1. La2ThIn (space group P4/mmm): PBEsol density ρ 8.68 g cm⁻³, electronic DOS g(E_F) 1.43 per eV per atom
2. Ba2MgBr6 (space group P-62m): r²SCAN+rVV10 formation energy from the elements -2.15 eV atom⁻¹